hafnon (HfSiO4), Ti_i defect by r2SCAN with HSE06 band edges (remark: a lower state may be missing; a further charge may be stable) => highest stable charge q 4 e, lowest stable charge state -2 e
sphalerite ZnSe, B_Se defect by DD-RSH-CAM (remark: a further charge may be stable) => highest stable charge q 3 e
Al1 Ga1 Sb2 in P-4m2, Rh_Ga defect, atomically ordered alloy by DD-RSH-CAM (remark: a lower state may be missing) => highest stable charge q 1 e
Mg1 Se8 Zn7 in F-43m, Er_Mg defect, atomically ordered alloy by DFT-HSE06 (remark: this method missed its lab check) => highest stable charge q 1 e, lowest stable charge state 0.00 e